First-principles data

La2GeMoO8 (space group I-4), +0.8% biaxial strain in the (001) plane by DFT-HSE06 -> calculated band gap 3.91 eV
orthorhombic MoSe₃ (space group Pnma) by DFT-HSE06 -> calculated band gap 0.76 eV
RbCdYF6 (space group P312) by DSH -> calculated band gap 11.50 eV
orthorhombic Ga₃AlAs₂N₂ (space group Cmm2) by DFT-r2SCAN -> calculated band gap 0.00 eV
trigonal WMoSSe₃ (space group P3m1) by r²SCAN+rVV10 -> calculated band gap 0.80 eV
tetragonal KBaOH (space group P4/nmm) by DFT-r2SCAN -> calculated band gap 1.43 eV
monoclinic MgV₂O₆ (space group C2/m), -2.4% uniaxial strain parallel to [100] by PBE0-1/3 (remark: doubtful: a label or description may not fit the structure that was computed) -> calculated band gap 5.81 eV
tetragonal LaMg₂Zn₂ (space group I4/mmm) by DFT-HSE06 -> calculated band gap 0.00 eV
orthorhombic Zn₃Ag (space group Cmmm) by HISS -> calculated band gap 0.00 eV [experiment: Ag0.25Zn0.75 (alloy, P63/mmc): band gap 0 eV (a metal, no gap)]
Li3SeF (space group Pm-3m) by DD-RSH-CAM -> calculated band gap 5.93 eV
tetragonal Cd₃SeTe₂ (space group I4̄m2) by DFT-HSE06 -> calculated band gap 1.38 eV
orthorhombic Sr₂GeO₄ (space group Ama2) by DFT (LDA) -> calculated band gap 3.17 eV